Simulation summary

| Crystal | Space group | Method | Result |
|---|---|---|---|
| CoCdSb2S2 | No. 6 | PET-OMat-S (machine-learned potential) | shear modulus (Hill average) 30.64 GPa; Young's modulus (Hill average) 80.65 GPa; Poisson's ratio (Hill average) 0.316; longitudinal speed of sound in a polycrystal 4.268 km/s; transverse speed of sound in a polycrystal 2.214 km/s; elastic Debye temperature 266.6 K |
| B2AsSb | R3m | DFT-PBE | energy of formation 0.25 eV/atom |